Computed values

an O vacancy near the interface of SiO2 on Si0.5Ge0.5(001) strained to Si (4.2 Å into the amorphous SiO2 from interface 1, at a site bonded to 2 Si) was studied in hybrid DFT (HSE06) (remark: one site in one model; shallow levels aren't counted), where its thermodynamically stable charge state for all Fermi levels in the Si0.5Ge0.5 gap equals 0.00 e.